First-principles data

Calculations on Sr₂Cu₄SnGe₃ (#115) with r2SCAN (remark: metallic, and in good metals electrons carry most of the heat) yield a bulk/shear modulus ratio of 1.92, a compressional wave velocity of 4.45 km/s, a transverse elastic wave velocity vt of 2.46 km/s, an average sound speed v_avg of 2.75 km/s, a ΘD of 305 K and a κL,min of 0.73 W/(m K).